Relaxed structures from a DFT study of a C vacancy near the interface of SiO2 on the polar faces of 4H-SiC (model 3)

They can include metastable forms and reference structures, such as a clean host or a free molecule. Learned potentials proposed many of the starting structures, and made any amorphous part.

A periodic cell (C90H8O62Si119, charge +1, net moment 1 μB), relaxed in HSE06:
279
Lattice="11.0972 0 0 -0.4268 11.089 0 -0.2774 0.1456 26.3739" pbc="T T T"
C 4.12 4.5 0.61
C 3.28 7.489 0.593
C 8.038 0.798 0.674
C 5.032 1.534 0.708
C 10.135 3.02 0.738
C 7.136 3.77 0.682
C 5.511 9.654 0.683
C 0.043 0.062 0.755
C 1.96 2.188 0.757
C 1.158 5.226 0.753
C 9.302 5.973 0.793
C 6.316 6.716 0.764
C 0.339 8.178 0.797
C 8.518 8.986 0.815
C 2.415 10.419 0.837
Si 3.716 2.758 1.241
Si 9.777 1.271 1.277
Si 6.741 2.034 1.31
Si 0.731 3.504 1.345
Si 8.851 4.249 1.32
Si 5.849 4.987 1.301
Si 2.869 5.746 1.266
Si 8.035 7.21 1.343
Si 5.016 7.948 1.299
Si 4.191 10.892 1.282
Si -0.1 6.462 1.369
Si 2.035 8.664 1.373
Si 10.235 9.453 1.407
Si 7.181 10.191 1.361
Si 1.629 0.549 1.627
C 9.737 1.284 3.204
C 6.733 2.028 3.201
C 3.726 2.769 3.172
C 0.753 3.505 3.24
C 8.86 4.243 3.218
C 5.863 4.986 3.194
C 2.89 5.737 3.181
C 8.025 7.22 3.228
C 5.016 7.949 3.198
C 7.175 10.172 3.235
C 4.173 10.896 3.2
C -0.091 6.464 3.256
C 2.046 8.672 3.263
C 10.186 9.432 3.288
C 1.62 0.549 3.42
Si 6.307 0.304 3.839
Si 8.445 2.515 3.832
Si 5.441 3.261 3.814
Si 2.465 4.011 3.83
Si 7.581 5.48 3.829
Si 4.589 6.221 3.821
Si 6.736 8.441 3.829
Si 3.35 1.057 3.885
Si 0.317 1.8 3.908
Si 10.569 4.742 3.859
Si 1.617 6.95 3.867
Si 9.734 7.702 3.873
Si 3.749 9.178 3.851
Si 0.777 9.89 3.945
Si 8.889 10.66 3.866
C 6.308 0.3 5.736
C 8.442 2.516 5.734
C 5.446 3.261 5.717
C 2.47 4.015 5.744
C 7.583 5.48 5.73
C 4.595 6.225 5.723
C 6.744 8.438 5.719
C 3.335 1.057 5.775
C 0.33 1.795 5.793
C 10.578 4.745 5.757
C 1.62 6.958 5.768
C 9.732 7.7 5.766
C 3.749 9.183 5.75
C 0.775 9.904 5.828
C 8.883 10.655 5.761
Si 6.728 2.028 6.34
Si 8.867 4.247 6.349
Si 5.87 4.987 6.336
Si 8.02 7.205 6.348
Si 5.04 7.95 6.321
Si 1.62 0.56 6.404
Si 9.721 1.291 6.377
Si 3.747 2.785 6.368
Si 0.764 3.523 6.385
Si 2.899 5.738 6.371
Si -0.089 6.468 6.382
Si 2.058 8.67 6.403
Si 10.153 9.419 6.405
Si 7.17 10.157 6.351
Si 4.177 10.905 6.371
C 6.719 2.023 8.227
C 8.872 4.25 8.234
C 5.86 4.988 8.227
C 8.029 7.206 8.236
C 5.072 7.96 8.198
C 7.174 10.152 8.242
C 1.612 0.555 8.307
C 9.723 1.286 8.257
C 3.732 2.788 8.258
C 0.769 3.525 8.281
C 2.897 5.753 8.295
C -0.083 6.477 8.28
C 2.06 8.671 8.323
C 10.159 9.419 8.3
C 4.163 10.902 8.258
Si 8.012 0.792 8.848
Si 7.153 3.756 8.824
Si 6.329 6.711 8.827
Si 5.463 9.683 8.845
Si 10.99 0.06 8.925
Si 5 1.548 8.864
Si 2.041 2.287 8.921
Si 10.147 3.009 8.87
Si 4.151 4.504 8.893
Si 1.185 5.251 8.916
Si 9.302 5.978 8.868
Si 3.408 7.477 8.855
Si 0.338 8.19 8.939
Si 8.45 8.918 8.903
Si 2.464 10.402 8.918
C 7.981 0.769 10.72
C 7.134 3.756 10.688
C 6.288 6.71 10.704
C 5.417 9.661 10.729
C 10.966 0.059 10.837
C 4.963 1.547 10.751
C 2.029 2.277 10.834
C 10.127 2.99 10.75
C 4.1 4.543 10.793
C 1.141 5.243 10.819
C 9.288 5.979 10.755
C 8.438 8.901 10.818
C 2.449 10.351 10.82
C 0.314 8.188 10.861
Si 6.699 2.022 11.27
Si 8.854 4.243 11.303
Si 5.85 4.989 11.296
Si 4.992 7.923 11.277
Si 1.581 0.542 11.448
Si 9.642 1.29 11.42
Si 0.711 3.498 11.421
Si 7.998 7.16 11.417
Si 7.137 10.139 11.364
Si 4.152 10.896 11.387
Si 3.729 2.791 11.485
Si -0.132 6.467 11.473
Si 10.122 9.441 11.515
Si 2.774 5.663 11.586
Si 1.953 8.689 11.578
C 6.684 1.997 13.077
C 8.877 4.254 13.123
C 5.823 4.987 13.105
C 4.94 7.868 13.166
C 7.1 10.106 13.23
C 1.574 0.584 13.324
C 9.574 1.297 13.341
C 0.674 3.513 13.298
C 7.983 7.104 13.33
C 4.159 10.882 13.264
C -0.104 6.487 13.385
C 3.764 2.781 13.458
C 2.814 5.658 13.495
C 2.034 8.717 13.464
C 10.118 9.458 13.467
Si 6.295 0.334 13.759
Si 0.198 1.789 13.841
Si 8.248 2.654 13.846
Si 6.686 8.347 13.776
Si 3.329 1.019 13.923
Si 5.621 3.3 13.879
Si 10.476 4.758 13.898
Si 7.501 5.261 13.865
Si 4.598 6.131 13.85
Si 3.817 9.162 13.941
Si 9.663 7.683 14.005
Si 8.737 10.656 13.981
Si 2.345 3.885 14.075
Si 1.594 6.99 14.076
Si 0.755 10.004 14.088
C 7.13 3.73 15.087
O 6.43 0.554 15.369
O 0.042 1.846 15.449
O 6.632 8.229 15.393
O 3.381 0.826 15.54
O 10.184 4.841 15.524
O 4.848 5.955 15.451
H 9.627 7.654 15.484
O 4.193 9.116 15.559
O 8.423 10.657 15.607
O 1.998 3.599 15.691
O 1.694 7.2 15.701
O 0.965 10.245 15.722
H 7.13 3.724 16.171
Si 7.085 11.089 16.436
Si 0.949 2.621 16.532
Si 5.518 8.725 16.457
Si 2.361 0.159 16.606
Si 10.481 4.876 17.117
Si 4.699 6.036 17.055
O 6.277 9.923 17.232
O 1.651 1.428 17.34
Si 1.836 6.739 17.253
O 7.894 1.173 17.45
O -0.074 3.4 17.505
O 0.595 5.812 17.528
O 3.164 5.868 17.451
O 5.199 7.522 17.479
O 5.494 4.847 17.771
O 2.697 10.527 17.811
O 9.306 5.516 18.026
O 1.814 7.827 18.439
Si 7.596 1.65 18.947
O 7.03 3.161 18.968
Si 5.725 4.09 19.184
O 10.502 7.655 19.428
Si 2.574 10.533 19.43
Si 9.611 6.286 19.453
O 4.468 3.169 19.616
O 6.524 0.67 19.673
Si 0.901 8.218 19.737
O 8.991 1.585 19.762
O 1.153 9.827 19.836
O 3.827 9.619 19.912
O 8.164 6.71 20.002
O 3.06 0.943 20.053
O 5.998 5.211 20.307
O 10.393 5.186 20.362
O 5.853 7.857 20.507
Si 3.846 2.182 20.753
Si 6.763 6.552 20.778
Si 4.767 8.934 21.036
O 1.344 7.631 21.188
Si 6.278 0.596 21.286
Si 9.056 1.67 21.369
O 5.027 1.539 21.656
O 2.93 3.06 21.745
O 5.581 10.156 21.738
O 9.432 3.164 21.796
Si 10.351 4.482 21.815
O 10.123 0.643 21.999
O 7.604 1.229 21.961
O 3.798 8.144 22.047
O 2.788 5.709 22.095
Si 2.462 7.283 22.307
O 0.698 4.143 22.424
O 7.103 6.371 22.352
Si 2.296 4.259 22.617
O 9.625 5.518 22.796
O 8.776 9.631 23.274
Si 8.241 5.991 23.424
Si 9.513 11.062 23.448
O 2.027 7.599 23.872
O -0.116 11.058 24.121
O 2.703 4.193 24.2
O 8.666 7.274 24.288
Si 8.081 8.741 24.429
O 9.027 0.82 24.468
O 7.729 4.939 24.508
O 6.475 8.642 24.538
O 5.264 4.102 24.627
O 7.165 2.442 24.67
O 3.978 9.105 24.697
O 5.955 11.12 24.684
O 4.083 6.398 24.769
Si 3.91 4.816 25.109
Si 3.182 7.729 25.054
Si 7.597 1 25.193
Si 6.75 3.879 25.201
Si 5.396 9.684 25.2
Si 0.83 0.409 25.573
O 1.372 1.978 25.733
O 8.571 9.41 25.808
O 1.749 10.565 25.806
H 4.76 1.664 25.984
H 9.896 3.188 26.014
H 0.826 5.361 26.029
H 6.057 6.862 26.043
H 9.058 6.136 26.077
H 0.06 8.334 26.074

A periodic cell (C90H8O62Si119), relaxed in HSE06:
279
Lattice="11.0972 0 0 -0.4268 11.089 0 -0.2774 0.1456 26.3739" pbc="T T T"
C 4.129 4.505 0.611
C 3.29 7.494 0.595
C 8.048 0.804 0.673
C 5.041 1.539 0.71
C 10.147 3.026 0.739
C 7.146 3.775 0.683
C 5.522 9.659 0.683
C 0.053 0.067 0.755
C 1.971 2.193 0.761
C 1.169 5.23 0.755
C 9.315 5.978 0.79
C 6.327 6.721 0.762
C 0.35 8.182 0.798
C 8.531 8.99 0.813
C 2.425 10.423 0.836
Si 3.725 2.763 1.25
Si 9.788 1.278 1.282
Si 6.751 2.039 1.315
Si 8.863 4.255 1.324
Si 5.86 4.993 1.305
Si 2.879 5.751 1.274
Si 8.048 7.214 1.343
Si 5.027 7.953 1.304
Si 4.2 10.898 1.287
Si 0.743 3.509 1.353
Si -0.088 6.466 1.375
Si 2.045 8.669 1.378
Si 10.248 9.457 1.412
Si 7.194 10.197 1.363
Si 1.64 0.553 1.631
C 9.75 1.29 3.204
C 6.744 2.034 3.201
C 3.736 2.776 3.175
C 0.766 3.511 3.244
C 8.872 4.248 3.217
C 5.874 4.991 3.193
C 2.901 5.744 3.182
C 8.04 7.224 3.223
C 5.029 7.955 3.197
C 7.189 10.18 3.23
C 4.183 10.903 3.2
C -0.077 6.469 3.257
C 2.058 8.676 3.263
C 10.201 9.437 3.288
C 1.632 0.552 3.422
Si 6.319 0.309 3.842
Si 8.456 2.52 3.837
Si 5.451 3.267 3.82
Si 2.477 4.02 3.843
Si 7.592 5.486 3.832
Si 4.6 6.227 3.828
Si 6.753 8.447 3.826
Si 3.36 1.064 3.893
Si 0.331 1.805 3.917
Si 10.582 4.747 3.867
Si 1.631 6.956 3.878
Si 9.748 7.707 3.876
Si 3.76 9.183 3.857
Si 8.903 10.665 3.869
Si 0.792 9.894 3.956
C 6.319 0.305 5.734
C 8.453 2.521 5.734
C 5.456 3.267 5.717
C 7.594 5.486 5.727
C 4.608 6.233 5.72
C 6.766 8.447 5.703
C 3.762 9.189 5.748
C 3.346 1.066 5.778
C 0.345 1.8 5.797
C 2.482 4.028 5.752
C 10.589 4.749 5.76
C 1.634 6.964 5.771
C 9.749 7.705 5.763
C 0.795 9.905 5.835
C 8.901 10.661 5.757
Si 6.737 2.033 6.344
Si 5.878 4.994 6.34
Si 8.036 7.213 6.345
Si 5.063 7.96 6.316
Si 7.187 10.164 6.348
Si 1.634 0.561 6.419
Si 9.734 1.297 6.383
Si 3.756 2.796 6.381
Si 0.778 3.53 6.397
Si 8.877 4.252 6.354
Si 2.914 5.755 6.399
Si -0.073 6.474 6.391
Si 2.079 8.668 6.432
Si 10.171 9.422 6.411
Si 4.186 10.91 6.377
C 6.723 2.029 8.225
C 8.877 4.253 8.234
C 5.866 4.994 8.224
C 8.051 7.212 8.224
C 5.114 7.976 8.161
C 7.195 10.164 8.229
C 1.626 0.554 8.317
C 9.735 1.292 8.256
C 3.738 2.8 8.266
C 0.78 3.532 8.287
C 2.915 5.78 8.312
C -0.071 6.479 8.281
C 2.09 8.659 8.342
C 10.176 9.421 8.3
C 4.169 10.908 8.256
Si 8.021 0.8 8.847
Si 7.153 3.762 8.826
Si 6.35 6.719 8.812
Si 5.483 9.696 8.83
Si 11.001 0.061 8.931
Si 4.999 1.554 8.87
Si 2.047 2.288 8.933
Si 10.155 3.015 8.875
Si 4.147 4.526 8.913
Si 1.201 5.263 8.934
Si 9.313 5.981 8.868
Si 3.498 7.503 8.95
Si 8.463 8.924 8.9
Si 2.474 10.384 8.941
Si 0.357 8.189 8.956
C 7.978 0.778 10.714
C 7.116 3.759 10.688
C 9.273 5.972 10.748
C 6.307 6.714 10.682
C 5.431 9.682 10.707
C 4.944 1.556 10.753
C 2.023 2.264 10.842
C 10.116 2.987 10.752
C 4.063 4.598 10.811
C 1.109 5.227 10.829
C 8.43 8.908 10.808
C 2.446 10.285 10.838
C 10.536 11.145 10.838
C 0.275 8.182 10.867
Si 4.944 7.916 11.14
Si 6.684 2.023 11.265
Si 8.84 4.241 11.3
Si 5.829 5.01 11.286
Si 7.128 10.144 11.347
Si 9.637 1.289 11.416
Si 0.703 3.494 11.424
Si 7.989 7.161 11.397
Si 4.139 10.882 11.377
Si 1.589 0.506 11.45
Si 3.711 2.824 11.487
Si -0.158 6.46 11.467
Si 10.113 9.434 11.508
Si 2.694 5.812 11.613
Si 1.958 8.521 11.608
C 6.668 1.996 13.072
C 8.862 4.255 13.124
C 5.805 4.99 13.097
C 4.893 7.862 13.094
C 7.081 10.107 13.214
C 1.56 0.575 13.327
C 9.558 1.294 13.337
C 0.657 3.506 13.305
C 7.96 7.105 13.31
C 4.142 10.877 13.259
C -0.129 6.486 13.386
C 3.747 2.782 13.464
C 2.779 5.652 13.537
C 1.993 8.713 13.504
C 10.098 9.456 13.463
Si 6.275 0.33 13.744
Si 6.643 8.341 13.722
Si 0.185 1.78 13.836
Si 8.232 2.653 13.839
Si 4.566 6.134 13.826
Si 3.313 1.015 13.916
Si 5.603 3.303 13.868
Si 10.464 4.757 13.895
Si 7.481 5.266 13.852
Si 3.784 9.148 13.914
Si 9.635 7.683 13.993
Si 8.718 10.649 13.965
Si 2.327 3.889 14.082
Si 1.564 6.987 14.105
Si 0.736 9.994 14.092
C 7.113 3.733 15.079
O 6.6 8.229 15.346
O 6.413 0.553 15.358
O 0.026 1.826 15.447
O 4.848 5.97 15.434
O 3.362 0.82 15.539
O 10.198 4.853 15.532
H 9.589 7.652 15.474
O 4.169 9.097 15.538
O 8.409 10.651 15.597
O 1.973 3.588 15.703
O 1.613 7.181 15.741
O 0.929 10.25 15.735
H 7.114 3.726 16.164
Si 5.501 8.719 16.423
Si 7.069 11.08 16.416
Si 0.925 2.606 16.529
Si 2.337 0.156 16.599
Si 4.698 6.041 17.031
Si 10.481 4.863 17.123
O 6.262 9.911 17.21
O 1.633 1.421 17.35
Si 1.818 6.714 17.274
O 7.88 1.157 17.444
O 3.167 5.87 17.443
O -0.114 3.371 17.504
O 5.202 7.523 17.465
O 0.608 5.756 17.603
O 5.489 4.851 17.76
O 2.682 10.524 17.808
O 9.301 5.521 18.021
O 1.811 7.805 18.465
Si 7.588 1.644 18.933
O 7.022 3.156 18.959
Si 5.72 4.091 19.166
Si 9.609 6.285 19.447
O 10.493 7.659 19.44
Si 2.567 10.532 19.422
O 4.464 3.169 19.608
O 6.517 0.669 19.671
Si 0.895 8.215 19.747
O 8.981 1.581 19.756
O 1.152 9.823 19.845
O 3.824 9.623 19.908
O 8.161 6.707 20.001
O 3.056 0.941 20.054
O 5.995 5.206 20.299
O 10.388 5.185 20.361
O 5.848 7.853 20.511
Si 3.843 2.183 20.745
Si 6.759 6.547 20.771
Si 4.762 8.935 21.031
O 1.327 7.636 21.208
Si 6.273 0.596 21.281
Si 9.052 1.668 21.362
O 5.023 1.542 21.652
O 2.931 3.066 21.739
O 5.577 10.157 21.734
O 9.433 3.161 21.791
Si 10.351 4.48 21.811
O 10.122 0.644 21.994
O 7.601 1.228 21.957
O 3.791 8.15 22.043
O 2.784 5.714 22.097
O 7.1 6.362 22.347
Si 2.457 7.288 22.314
O 0.698 4.144 22.422
Si 2.298 4.261 22.616
O 9.625 5.513 22.794
O 8.786 9.636 23.273
Si 8.24 5.99 23.419
Si 9.518 11.07 23.448
O 2.031 7.604 23.881
O -0.11 11.073 24.12
O 2.71 4.195 24.198
O 8.668 7.277 24.274
Si 8.089 8.745 24.427
O 9.03 0.828 24.463
O 7.733 4.94 24.507
O 6.483 8.649 24.535
O 5.27 4.107 24.627
O 7.167 2.447 24.669
O 3.989 9.106 24.696
O 5.962 11.124 24.684
O 4.087 6.4 24.767
Si 3.915 4.819 25.113
Si 3.19 7.732 25.062
Si 7.602 1.006 25.196
Si 6.755 3.883 25.207
Si 5.404 9.688 25.204
Si 0.838 0.416 25.576
O 1.381 1.984 25.734
O 8.584 9.411 25.804
O 1.757 10.571 25.803
H 4.768 1.671 25.986
H 9.911 3.195 26.016
H 0.837 5.364 26.031
H 6.065 6.867 26.042
H 9.075 6.138 26.075
H 0.072 8.339 26.076

A periodic cell (C90H8O62Si119, charge -1, net moment 1 μB), relaxed in HSE06:
279
Lattice="11.0972 0 0 -0.4268 11.089 0 -0.2774 0.1456 26.3739" pbc="T T T"
C 4.141 4.498 0.613
C 3.302 7.487 0.593
C 8.06 0.797 0.673
C 5.053 1.532 0.708
C 10.158 3.018 0.739
C 7.157 3.768 0.683
C 5.535 9.652 0.681
C 0.064 0.059 0.755
C 1.982 2.187 0.759
C 1.18 5.224 0.754
C 9.327 5.97 0.79
C 6.339 6.714 0.761
C 0.361 8.176 0.799
C 8.543 8.984 0.814
C 2.437 10.416 0.835
Si 9.799 1.271 1.287
Si 6.762 2.032 1.32
Si 3.737 2.756 1.252
Si 8.875 4.248 1.329
Si 5.872 4.987 1.309
Si 2.89 5.744 1.278
Si 8.06 7.207 1.347
Si 5.04 7.945 1.306
Si 4.212 10.891 1.289
Si 0.754 3.502 1.355
Si -0.077 6.46 1.38
Si 2.056 8.663 1.381
Si 10.259 9.45 1.418
Si 7.206 10.19 1.366
Si 1.651 0.547 1.633
C 9.76 1.282 3.204
C 6.755 2.027 3.201
C 3.747 2.768 3.171
C 0.776 3.504 3.242
C 8.883 4.242 3.218
C 5.886 4.984 3.192
C 2.912 5.737 3.181
C 8.052 7.217 3.222
C 5.041 7.947 3.194
C 7.2 10.173 3.229
C 4.195 10.895 3.196
C -0.065 6.463 3.258
C 2.069 8.67 3.261
C 10.21 9.431 3.289
C 1.641 0.546 3.419
Si 6.33 0.302 3.848
Si 8.467 2.514 3.843
Si 5.462 3.26 3.824
Si 2.487 4.011 3.845
Si 7.604 5.479 3.838
Si 4.612 6.219 3.831
Si 6.765 8.44 3.83
Si 3.371 1.055 3.894
Si 0.341 1.799 3.92
Si 10.594 4.742 3.873
Si 1.643 6.95 3.885
Si 9.759 7.7 3.885
Si 3.771 9.176 3.86
Si 8.913 10.658 3.877
Si 0.801 9.887 3.961
C 6.33 0.298 5.733
C 8.464 2.516 5.734
C 5.467 3.259 5.715
C 2.494 4.017 5.744
C 7.606 5.479 5.727
C 4.621 6.223 5.714
C 6.779 8.44 5.699
C 3.774 9.181 5.741
C 3.356 1.055 5.771
C 0.352 1.796 5.794
C 10.602 4.746 5.76
C 1.647 6.958 5.773
C 9.758 7.698 5.768
C 0.802 9.9 5.831
C 8.908 10.654 5.762
Si 5.89 4.987 6.347
Si 5.074 7.951 6.317
Si 1.641 0.557 6.419
Si 9.743 1.291 6.39
Si 6.747 2.026 6.35
Si 3.766 2.782 6.38
Si 0.79 3.525 6.402
Si 8.89 4.248 6.361
Si 2.929 5.742 6.403
Si -0.059 6.47 6.403
Si 8.043 7.206 6.359
Si 2.091 8.666 6.439
Si 10.181 9.416 6.422
Si 7.193 10.153 6.36
Si 4.197 10.9 6.381
C 5.122 7.964 8.143
C 6.736 2.022 8.225
C 8.893 4.251 8.235
C 5.88 4.984 8.222
C 8.053 7.202 8.234
C 7.196 10.151 8.238
C 1.628 0.557 8.306
C 9.742 1.288 8.259
C 3.75 2.78 8.256
C 0.792 3.532 8.286
C 2.934 5.758 8.298
C -0.054 6.479 8.288
C 2.102 8.665 8.334
C 10.185 9.415 8.306
C 4.179 10.898 8.252
Si 7.17 3.757 8.832
Si 6.339 6.716 8.836
Si -0.088 0.058 8.935
Si 8.027 0.788 8.854
Si 5.014 1.537 8.873
Si 2.057 2.287 8.934
Si 10.17 3.013 8.881
Si 4.166 4.498 8.912
Si 1.228 5.263 8.941
Si 9.327 5.982 8.879
Si 3.506 7.488 8.948
Si 8.469 8.915 8.91
Si 5.476 9.667 8.851
Si 2.479 10.397 8.942
Si 0.383 8.193 8.966
C 7.982 0.757 10.717
C 7.15 3.751 10.691
C 6.256 6.712 10.699
C 5.393 9.623 10.72
C 10.968 0.06 10.838
C 4.976 1.528 10.751
C 2.03 2.285 10.839
C 10.143 2.992 10.755
C 4.118 4.481 10.796
C 1.179 5.258 10.835
C 9.301 5.985 10.757
C 8.441 8.898 10.812
C 2.429 10.401 10.827
C 0.35 8.202 10.876
Si 4.71 7.837 11.176
Si 6.703 2.015 11.264
Si 8.868 4.247 11.301
Si 5.845 4.991 11.282
Si 7.106 10.11 11.346
Si 1.587 0.549 11.447
Si 9.644 1.286 11.414
Si 0.738 3.524 11.424
Si 7.966 7.154 11.396
Si 4.151 10.871 11.373
Si 3.741 2.779 11.479
Si -0.099 6.481 11.467
Si 10.142 9.429 11.506
Si 2.858 5.743 11.598
Si 2.07 8.659 11.599
C 6.684 1.991 13.073
C 8.88 4.255 13.126
C 5.816 4.982 13.098
C 4.907 7.857 13.153
C 7.088 10.098 13.217
C 1.566 0.584 13.332
C 9.57 1.294 13.336
C 0.674 3.512 13.306
C 7.97 7.101 13.315
C 4.152 10.871 13.263
C -0.104 6.491 13.384
C 3.764 2.768 13.463
C 2.808 5.634 13.549
C 2.009 8.734 13.521
C 10.109 9.456 13.46
Si 6.284 0.323 13.741
Si 6.644 8.333 13.733
Si 0.195 1.787 13.836
Si 8.247 2.652 13.836
Si 7.493 5.264 13.847
Si 4.585 6.134 13.84
Si 3.324 1.008 13.917
Si 5.616 3.297 13.865
Si 10.485 4.764 13.887
Si 3.801 9.143 13.939
Si 9.65 7.682 13.983
Si 8.726 10.646 13.955
Si 2.349 3.888 14.08
Si 1.597 6.989 14.08
Si 0.745 9.995 14.093
C 7.13 3.729 15.078
O 6.419 0.546 15.36
O 0.027 1.838 15.45
O 6.632 8.239 15.366
O 3.367 0.816 15.544
O 10.22 4.859 15.53
O 4.882 5.943 15.452
H 9.61 7.651 15.466
O 4.187 9.115 15.575
O 8.423 10.658 15.593
O 1.994 3.578 15.709
O 1.651 7.174 15.729
O 0.918 10.26 15.745
H 7.132 3.724 16.162
Si 5.525 8.722 16.433
Si 7.082 11.079 16.409
Si 0.939 2.607 16.527
Si 2.337 0.156 16.597
Si 4.721 6.041 17.039
Si 10.505 4.869 17.115
O 6.288 9.915 17.228
Si 1.843 6.719 17.26
O 7.887 1.162 17.441
O 1.635 1.419 17.357
O -0.09 3.382 17.51
O 3.19 5.878 17.464
O 5.23 7.521 17.477
O 0.623 5.774 17.604
O 5.506 4.851 17.784
O 2.684 10.528 17.813
O 9.322 5.518 18.024
O 1.825 7.814 18.455
Si 7.599 1.636 18.93
O 7.038 3.15 18.984
Si 5.736 4.088 19.181
Si 9.628 6.281 19.444
O 10.509 7.657 19.448
Si 2.577 10.529 19.422
O 4.48 3.167 19.626
O 6.527 0.663 19.674
Si 0.914 8.21 19.741
O 8.993 1.564 19.755
O 3.834 9.619 19.912
O 1.165 9.819 19.857
O 8.18 6.7 20.005
O 3.069 0.934 20.067
O 6.013 5.199 20.32
O 10.405 5.186 20.369
O 5.868 7.852 20.508
Si 3.858 2.176 20.756
Si 6.778 6.545 20.773
Si 4.777 8.929 21.027
O 1.351 7.626 21.201
Si 6.287 0.59 21.283
Si 9.066 1.658 21.358
O 5.038 1.534 21.662
O 5.591 10.149 21.735
O 2.943 3.053 21.753
O 9.448 3.151 21.784
Si 10.363 4.472 21.812
O 10.136 0.637 21.994
O 7.616 1.219 21.959
O 3.813 8.135 22.04
O 2.798 5.703 22.099
Si 2.476 7.279 22.311
O 0.71 4.135 22.427
O 7.119 6.372 22.351
Si 2.309 4.253 22.623
O 9.633 5.495 22.804
O 8.799 9.63 23.273
Si 8.252 5.987 23.425
Si 9.531 11.063 23.45
O 2.048 7.598 23.877
O -0.098 11.066 24.121
O 2.718 4.191 24.204
O 8.689 7.273 24.276
Si 8.103 8.739 24.429
O 9.041 0.822 24.461
O 7.731 4.942 24.509
O 6.497 8.642 24.531
O 5.277 4.092 24.629
O 7.184 2.443 24.667
O 4.004 9.097 24.693
O 5.976 11.117 24.681
O 4.101 6.391 24.765
Si 3.927 4.811 25.119
Si 3.205 7.724 25.063
Si 7.614 1.001 25.199
Si 6.763 3.875 25.211
Si 5.418 9.681 25.206
Si 0.848 0.408 25.58
O 1.391 1.977 25.731
O 8.594 9.408 25.804
O 1.768 10.564 25.801
H 4.78 1.664 25.984
H 9.92 3.187 26.016
H 0.847 5.36 26.031
H 6.079 6.858 26.041
H 9.09 6.129 26.076
H 0.081 8.332 26.076
